Simulation summary

fluorinated m-HfO2(001) with 7.6 bridging F/nm², surface Hf atom (bonded to 4 O and 2 F, and to Cl of the adsorbate; 1.0 Å below the adsorbate-free surface's top heavy atom) beside intact adsorbed BCl3, coverage 0.95 × 10¹⁴ cm⁻² | r2SCAN+rVV10 (remark: one of several forms of this termination; the surface is metastable, as it has a lower form; partly dissociated, with a bond stretched by over 18%) | shortest Hf–O bond length 2.03 Å | largest bonded Hf–O distance 2.23 Å | shortest Hf–F bond length 2.08 Å | largest bonded Hf–F distance 2.09 Å | surface–adsorbate Hf–Cl bond length 2.55 Å